DFT results

Q: What does r²SCAN give for Ir5Rh (P4/mmm)?
A: The compression modulus is 363 GPa.

Q: What does r2SCAN+rVV10 give for KCdSnBr5 (C2/c)?
A: The electric field gradient Vzz at Sn is -7.88 ×10²¹ V/m² and the asymmetry parameter of the electric field gradient at Sn is 0.14.